Calculated properties

At the RPBE on rescaled r2SCAN geometries (VASP) level, Zr solute atom at an Al lattice site, coherent TB on (111), in Al [Fm-3m] (with respect to the same site in the bulk) (remark: not checked against measurements; the reference site may not be converged) shows a relative energy of the site with local hexagonal stacking at a distance of 0.0 Å from the middle of the fault of -0.058 eV and an E<sub>site</sub> at d = 2.3 Å from the fault center (cubic layer) of 0.025 eV.
According to LC-ωPBE-D3(BJ)/SMD//B3LYP-D4 with no outer waters, the reaction [Cu(NO<sub>3</sub>)(H<sub>2</sub>O)<sub>5</sub>]⁺ + NO<sub>3</sub>⁻ ⇌ [Cu(NO<sub>3</sub>)<sub>2</sub>(H<sub>2</sub>O)<sub>4</sub>] + H<sub>2</sub>O in water (ligand, in any protonation state: nitrate) (remark: the same calculation in ωB97M-V/SMD missed its lab check; the method's mean absolute error on like measurements is 8.8 log units) has a lg K for complex formation at 25 °C of 0.6.
According to HISS, the O-site F dopant in amorphous InGaZnO (In/Ga/Zn = 2/3/1) (site average) (remark: a learned potential made the glass; not checked against measurements) has an incorporation energy of ½F<sub>2</sub> into the O vacancy (initial charge 0, final charge +1, Fermi energy at the CBM, negative if exothermic) of -4.20 eV and an incorporation energy of ½F<sub>2</sub> into the O vacancy (initial charge +2, final charge +1, Fermi energy at the CBM, negative if exothermic) of -5.26 eV.
At the PBEsol level, interstitial C (C<sub>i</sub>) diffusion in CuAu-I ordered In<sub>0.5</sub>Ga<sub>0.5</sub>As [P-4m2] (an ordered alloy, path: the lowest for long-range travel within one plane, charge +2) (remark: a rival form or path lies close; not checked against measurements) shows a migration volume (positive if pressure raises the barrier) of 4.0 Å3, a slope of migration energy vs. tensile biaxial strain in the (001) plane of 23 meV/%, a min. dE_m/dε over orientations (uniaxial stress ∥ [100], tetragonal cell, tensile ε > 0) of -35 meV/% and a largest (most positive) strain coefficient of the migration barrier over all orientations, uniaxial tension along tetragonal [100] of 55 meV/%.
At the HISS level, an As dangling bond, one As, one Ga and one In backbond, near the Al<sub>2</sub>O<sub>3</sub>/In<sub>0.5</sub>Ga<sub>0.5</sub>As(001) interface with As-terminated In<sub>0.5</sub>Ga<sub>0.5</sub>As (1.4 Å into the In0.5Ga0.5As from interface 2, the lower As-terminated (001) face of In0.5Ga0.5As against Al2O3, total charge 0, reaction: among the atoms of As• + H2O, a step that breaks O-H and forms As-H) (remark: one path at one site in one model; a more direct path may be much lower; not checked against measurements) shows a reverse energy barrier of 0.40 eV.
According to rev-vdW-DF2, BHN(CH<sub>3</sub>)<sub>2</sub>/Mo(321) has a minimum adsorbate–surface B–Mo distance of 2.26 Å, a minimum adsorbate–surface H–Mo distance of 1.83 Å, a minimum adsorbate–surface N–Mo distance of 2.25 Å, a d(B–H) in the adsorbate of 1.34 Å, a d(B–N) in the adsorbate of 1.53 Å and a maximum N-C bond length within the adsorbate of 1.48 Å.
At the ωB97M-V//r2SCAN+rVV10 level, the reaction PH3(g) + H* → PH2* + H2(g) (exchange with a surface group; the two bonds swap partners) at a surface Ge atom on Ge(001)-(2×1):H (surface supercell of 2.56 nm²) (remark: not checked against measurements) shows an activation energy from the adsorbed state of 2.61 eV, a ΔE<sub>TS</sub> with reactants at infinite separation as reference of 2.31 eV, a reverse barrier from the adsorbed products of 2.60 eV and an overall activation energy, largest rise from any state to a later one, with desorption included of 2.61 eV.
According to r2SCAN+rVV10, the etch step HCl(g) → Cl (on 3 Ru) + H (on 3 Ru) (HCl breaking its H-Cl bond) on bare Ru(0001) (1.01 nm² cell) has a ZPE correction to the adsorption energy before reaction of 0.03 eV and a ZPE correction to the reaction energy (separated reactants → product) of 0.02 eV.
At the B2GP-PLYP-D3(BJ)//ωB97X-D3(BJ) level, dissociative ionization of gaseous SbOCl into SbCl + O⁺ + 2 e⁻ by electron impact (remark: not checked against measurements) shows an E<sub>th</sub> (thermochemical, 0 K) of 18.17 eV.
At the HSE06 on r2SCAN geometries level, an O atom (bonded to 4 In at 2.15 to 2.29 Å) in amorphous In-Ga oxide (In:Ga = 3:1) (defect-free, quenched sample 3) (remark: such values missed their lab check; a learned potential made the glass) shows a ¹⁷O quadrupole coupling constant (C_Q) of 5.04 MHz.
At the ωB97X-D3(BJ) level, gaseous Y(EtCp)2 (name: bis(ethylcyclopentadienyl)yttrium) shows a shortest center-to-ligand Y-C distance of 2.604 Å, a longest Y–C distance from the central atom to a ligand of 2.621 Å and a EtCp-Y-EtCp angle of 138 degrees.
According to CCSD(T)//ωB97X-D3(BJ), the gas-phase dissociative electron attachment e⁻ + SiF2(OH) → SiF(OH) + F⁻ (remark: not checked against measurements) has an E<sub>th</sub> (thermochemical, 0 K) of 1.17 eV.